Calculations on an O atom (bonded to 1 In, 1 Ga and 2 Zn; 2.85 Å from the defect) at interstitial H (charge -1; as H on metal; nearest metals Ga at 1.6 Å, Zn at 1.8 Å, Zn at 2.9 Å, Zn at 3.2 Å and Zn at 3.3 Å) in InGaZnO4 in the amorphous phase with LAK on r2SCAN geometries (remark: such values missed their lab check; a learned potential made the glass; the structure isn't a minimum in HSE06; usually not the lowest form at this charge) yield a quadrupole coupling C_Q of ¹⁷O of -2.21 MHz.